When tellurium-site bismuth (Bi(Te)) (site 6 of 7) in Nb2 Se1 Te7 W2 [P3m1] (on 1 of 21 sublattice sites) is calculated with rSCAN, the DOS near E_F (about ±0.4 eV) is 0.490 states/eV per atom. When Cd substituting for Al (site 2 of 2) in NbPt12Al3 [P4/mmm] (1 in 6) is calculated with r2SCAN, the DOS near E_F (about ±0.4 eV) is 0.485 states/eV per atom. When Ni1 Rh2 Ta1 [P4/mmm] is calculated with r²SCAN-L, the DOS near E_F (about ±0.4 eV) is 0.675 states/eV per atom. When Al4 Ni1 Rh3 [P4/mmm] is calculated with SCAN, the DOS near E_F (about ±0.4 eV) is 0.349 states/eV per atom. We ran PBEsol on yttrium-site zirconium (Zr(Y)) in Fe3 Ru1 Y2 [P6₃/mmc] (8.33% Zr doping) and found that its DOS near E_F (about ±0.4 eV) is 1.065 states/eV per atom, its spin polarization P close to the Fermi level is -17.02 %, its M_tot per cell is 28.04 Bohr magnetons and its max. atomic spin moment m_s is 1.849 Bohr magnetons. We ran TM on a neutral copper-on-nickel antisite (Cu(Ni)) (site 1 of 3) in Al6 Co1 Cu2 Ni3 [Amm2] (24-atom host supercell) and found that its DOS near E_F (about ±0.4 eV) is 0.351 states/eV per atom and its spin polarization P close to the Fermi level is -3.50 %. When Ga1 Mo1 Ta2 [P4/mmm] is calculated with rev-vdW-DF2, the DOS near E_F (about ±0.4 eV) is 0.590 states/eV per atom. We ran LDA on a neutral tantalum-on-molybdenum antisite (Ta(Mo)) (site 2 of 2) in Mo2 Nb1 S8 Ta1 [Pmm2] (24-atom host supercell) and found that its DOS near E_F (about ±0.4 eV) is 0.514 states/eV per atom. We ran optB86b-vdW on Ti2Ir13Rh [Amm2] (far pair) and found that its DOS near E_F (about ±0.4 eV) is 0.790 states/eV per atom. We ran PBEsol on Ge1 Rh5 Si2 [Pbam] and found that its DOS near E_F (about ±0.4 eV) is 0.489 states/eV per atom, its max. Γ phonon freq. (computed cell) is 383.9 cm-1 and its energy of mixing ΔE_mix (reference states: Rh₅Si₃ and Rh₅Ge₃, both in space group Pbam) is 22.73 meV/atom. When Bi substituting for Pb (site 1 of 2) in Pb2ZrNbO6 [R3m] (1 in 8) is calculated with PBEsol (remark: doubtful: a missing or small moment may come from starting with too little spin, or none), the DOS near E_F (about ±0.4 eV) is 0.182 states/eV per atom. We ran TM on Fe substituting for Rh in V7Rh [Im-3m] (1 in 4) and found that its DOS near E_F (about ±0.4 eV) is 1.248 states/eV per atom. We ran r2SCAN on a neutral Ta vacancy (14-fold site) in Ta4Cr3 [P6/mmm] (28-atom cell) and found that its DOS near E_F (about ±0.4 eV) is 0.820 states/eV per atom. When La3Rh18Ga2Si10 [C2] (close pair) is calculated with PBEsol, the DOS near E_F (about ±0.4 eV) is 0.386 states/eV per atom and the E(pair) − E(isolated defects) is 0.006 eV. When a neutral copper-on-cobalt antisite (Cu(Co)) in Al6 Co1 Cu2 Ir1 [P3m1] (40-atom host supercell) is calculated with PBEsol, the DOS near E_F (about ±0.4 eV) is 0.246 states/eV per atom. We ran LDA on UCo2Si2 [Fmmm] and found that its DOS near E_F (about ±0.4 eV) is 1.774 states/eV per atom and its max. atomic spin moment m_s is 1.130 Bohr magnetons.